| Compound | Case | Functional | Remark | Mean optical permittivity |
|---|---|---|---|---|
| tetragonal (P42/nmc) phase of Hf0.5Zr0.5O2 doped with Tm on 12.5% of cation sites, with 3.12% of the O sites vacant for charge compensation | 0 GPa, Hf14Zr14Tm4O62 quasirandom supercell, single configuration | DFT-PBEsol | not checked against measurements; the tetragonal cell is distorted, and is tetragonal only on average | 5.24 |
| tetragonal (P42/nmc) phase of Hf0.5Zr0.5O2 doped with Na on 6.25% of cation sites, with 4.69% of the O sites vacant for charge compensation | 0 GPa, Hf15Zr15Na2O61 quasirandom supercell, single configuration | DFT-r2SCAN | not checked against measurements; the tetragonal cell is distorted, and is tetragonal only on average; the atoms moved further after the cell was relaxed, which leaves some stress | 4.71 |
| polar orthorhombic (Pca21) Hf0.5Zr0.5O2 with La on 3.12% of the cation sites and H on 1.56% of the anion sites | 0 GPa, Zr16Hf15LaO63H quasirandom supercell, single configuration | r2SCAN+rVV10 | not checked against measurements | 4.90 |
| tetragonal (P42/nmc) ZrO2 with N on 1.56% of the anion sites and Cl on 1.56% of the anion sites | stress-free, Zr32O62NCl cell | DFT (LDA) | not checked against measurements | 5.63 |
| polar orthorhombic (Pca21) HfO2 with Y on 6.25% of the cation sites and H on 3.12% of the anion sites | 0 GPa, Hf30Y2O62H2 quasirandom supercell, single configuration | DFT-PBEsol | not checked against measurements | 5.11 |
| monoclinic (P21/c) ZrO2 with Y on 3.12% of the cation sites and Cl on 1.56% of the anion sites | stress-free, one quasi-random Zr31YO63Cl cell | DFT-r2SCAN | not checked against measurements | 4.87 |
| tetragonal (P42/nmc) phase of Hf0.5Zr0.5O2 doped with Ag on 6.25% of cation sites, with 4.69% of the O sites vacant for charge compensation | 0 GPa, Hf15Zr15Ag2O61 quasirandom supercell, single configuration | DFT (LDA) | not checked against measurements; the tetragonal cell is distorted, and is tetragonal only on average | 5.31 |
| polar orthorhombic (Pca21) ZrO2 with Sc on 12.5% of the cation sites and W on 6.25% of the cation sites | stress-free, one quasi-random Zr26Sc4W2O64 cell | DFT-HSE06 | not checked against measurements | 4.70 |
| tetragonal (P42/nmc) HfO2 with N on 1.56% and H on 1.56% of the anion sites | fully relaxed Hf32O62NH supercell | DFT (LDA) | not checked against measurements | 5.31 |
| tetragonal (P42/nmc) HfO2 with Sc on 6.25% of the cation sites and V on 6.25% of the cation sites | stress-free, one quasi-random Hf28Sc2V2O64 cell | DFT (LDA) | not checked against measurements; the tetragonal cell is distorted, and is tetragonal only on average; the cell is held, and may deform if free | 5.37 |
| polar orthorhombic (Pca21) Hf0.5Zr0.5O2 with La on 12.5% of the cation sites and F on 6.25% of the anion sites | 0 GPa, Hf14Zr14La4O60F4 quasirandom supercell, single configuration | r2SCAN+rVV10 | not checked against measurements | 4.70 |
| tetragonal (P42/nmc) HfO2 with 12.5% La on the cation sublattice and 3.12% compensating vacancies on the O sublattice, dopant layers filling adjacent cation planes in turn perpendicular to the polar phase's a axis | fully relaxed Hf28La4O62 supercell | r2SCAN+rVV10 | not checked against measurements; the tetragonal cell is distorted, and is tetragonal only on average | 4.69 |
| monoclinic (P21/c) HfO2 with Al on 9.38% of the cation sites and V on 9.38% of the cation sites | stress-free, one quasi-random Hf26Al3V3O64 cell | DFT-PBEsol | not checked against measurements | 5.21 |
| polar orthorhombic (Pca21) ZrO2 with N on 1.56% of the anion sites and H on 1.56% of the anion sites | stress-free, Zr32O62NH cell | r2SCAN+rVV10 | not checked against measurements | 5.13 |
| polar orthorhombic HfO2 (space group Pca2_1) with 3.12% of the cations replaced by Sc and 3.12% by P | 0 GPa, Hf30ScPO64 quasirandom supercell, single configuration | DFT-PBEsol | not checked against measurements | 5.06 |
| Pr-doped monoclinic Hf0.5Zr0.5O2 (P21/c) with Pr on 6.25% of cation sites and charge-compensating vacancies on 1.56% of O sites | 0 GPa, Hf15Zr15Pr2O63 quasirandom supercell, single configuration | DFT-PBEsol | not checked against measurements | 5.07 |